DD-PBE0 on HSE06 geometries predicts that Sc on Si's site next to interstitial F in 4H-SiC in P63mc (4H polytype, charge +1, spin 1/2, on the quasi-cubic site of Si, about Cs symmetry, nucleus: F with 1 C at 1.45 Å and 1 Sc at 1.88 Å, part of the defect, 2.48 Å from the atom with the most spin) has a ¹⁹F isotropic hyperfine interaction A$_{iso}$ of 86.7 MHz, an anisotropic ¹⁹F hyperfine constant b (A∥ = a + 2b) of 23.6 MHz and a net spin within the atom's Voronoi cell of 0.018 electrons. PBEsol on HSE06 geometries predicts that a defect pair of Sr incorporated on the Hf sublattice and F incorporated on the O sublattice in hafnium(IV) oxide (HfO$_2$) in Pca2$_1$, orthorhombic (charge 0, spin 1/2, on the O site with 3 Hf at a mean 2.10 Å, about C1 symmetry, nucleus: F with 2 Hf at 2.09 to 2.18 Å and 1 Sr at 2.44 Å, part of the defect, 3.4 Å from the atom with the most spin) (remark: this charge is never the stable one; the electron may be partly the host's own; in a test radical the isotropic part was over 25% off the all-electron value) has a ¹⁹F isotropic hyperfine interaction A$_{iso}$ of -0.08 MHz and an anisotropic ¹⁹F hyperfine constant b (A∥ = a + 2b) of 1.00 MHz. DD-PBE0 on HSE06 geometries gives F on O's site next to F on O's site in rutile TiO2 in P42/mnm (charge +1, spin 1/2, about C1 symmetry, nucleus: F with 3 Ti at 2.12 to 2.14 Å, part of the defect, 4.06 Å from the atom with the most spin) (remark: this charge is never the stable one) a ¹⁹F isotropic hyperfine interaction A$_{iso}$ of -0.02 MHz, an anisotropic ¹⁹F hyperfine constant b (A∥ = a + 2b) of 0.69 MHz and a net spin within the atom's Voronoi cell of 0.000 electrons. DD-PBE0 on HSE06 geometries gives F on N's site next to In on Ga's site in wurtzite GaN in P63mc (charge +1, spin 1/2, about Cs symmetry, nucleus: F with 3 Ga at 2.06 to 2.10 Å, part of the defect, 2.56 Å from the atom with the most spin) (remark: this charge is never the stable one) a ¹⁹F isotropic hyperfine interaction A$_{iso}$ of 1566 MHz, an anisotropic ¹⁹F hyperfine constant b (A∥ = a + 2b) of 109 MHz and a net spin within the atom's Voronoi cell of 0.139 electrons. PBEsol on HSE06 geometries gives a defect pair of F in an interstitial position and Nb incorporated on the Zr sublattice in monoclinic zirconium(IV) oxide in P2$_1$/c, monoclinic (charge +1, spin 1/2, about C1 symmetry, nucleus: F with 2 O at 2.11 to 2.36 Å and 3 Zr at 2.25 to 2.44 Å, part of the defect, 2.11 Å from the atom with the most spin) (remark: a lower, rearranged state exists; in a test radical the isotropic part was over 25% off the all-electron value) a ¹⁹F isotropic hyperfine interaction A$_{iso}$ of 231 MHz and an anisotropic ¹⁹F hyperfine constant b (A∥ = a + 2b) of 192 MHz. DD-PBE0 on HSE06 geometries gives a defect pair of a vacancy on the O sublattice and F incorporated on the O sublattice in rutile germanium(IV) oxide in P4$_2$/mnm, tetragonal (charge 0, spin 1/2, about C2v symmetry, nucleus: F with 1 Ge at 1.82 Å, part of the defect, 2.18 Å from the atom with the most spin) a ¹⁹F isotropic hyperfine interaction A$_{iso}$ of -23.2 MHz, an anisotropic ¹⁹F hyperfine constant b (A∥ = a + 2b) of 57.9 MHz and a net spin within the atom's Voronoi cell of 0.031 electrons. PBEsol on HSE06 geometries gives a defect pair of Li incorporated on the Ga sublattice and F incorporated on the O sublattice in beta-gallium sesquioxide (charge +1, spin 1, on the Ga site with 4 O at a mean 1.84 Å and the O site with 3 Ga at a mean 1.91 Å, about Cs symmetry, nucleus: F with 1 Li at 1.88 Å and 2 Ga at 2.04 Å, part of the defect, 3.02 Å from the atom with the most spin) (remark: in a test radical the isotropic part was over 25% off the all-electron value) a ¹⁹F isotropic hyperfine interaction A$_{iso}$ of -2.79 MHz and an anisotropic ¹⁹F hyperfine constant b (A∥ = a + 2b) of 3.27 MHz. HSE06 gives F on O's site next to Ge on Al's site in α-Al2O3 in R-3c (charge -1, spin 1/2, about C1 symmetry, nucleus: F with 3 Al at 1.80 to 2.02 Å, part of the defect, 2.24 Å from the atom with the most spin) (remark: this charge is never the stable one; in a test radical the isotropic part was over 25% off the all-electron value) a ¹⁹F isotropic hyperfine interaction A$_{iso}$ of -98.5 MHz and an anisotropic ¹⁹F hyperfine constant b (A∥ = a + 2b) of 23.8 MHz.